| crystal | system | theory | remark | result |
|---|---|---|---|---|
| H2O on Cl-precovered Mo(110) (8.9 Cl/nm²) | 1.12 nm² cell | rev-vdW-DF2 | - | net adsorbate charge (Bader partitioning of the electron density) -0.01 e; change in surface work function after adsorption -0.20 eV; harmonic ν_max of the adsorbate 3751 1/cm |
| Al(acac) adsorbed on Rh(100) | acac: acetylacetonate | rev-vdW-DF2 | - | net adsorbate charge (Bader partitioning of the electron density) 0.81 e; adsorbate-induced work function change, one adsorbate per 1.16 nm² -0.48 eV; harmonic ν_max of the adsorbate 3044 1/cm |
| Ir(acac)3 adsorbed on Ir(111) precovered with 3.7 CO per nm² | 1.61 nm² cell, acac: acetylacetonate | rev-vdW-DF2 | - | net adsorbate charge (Bader partitioning of the electron density) -0.30 e; change in surface work function after adsorption -1.71 eV; harmonic ν_max of the adsorbate 3114 1/cm |
| Ru(cymene)(tmm) adsorbed on Ru(0001) precovered with 10.1 H per nm² | 1.59 nm² cell, cymene: p-cymene, tmm: trimethylenemethane | rev-vdW-DF2 | the search may have missed a lower arrangement of the layer | net adsorbate charge (Bader partitioning of the electron density) 0.02 e |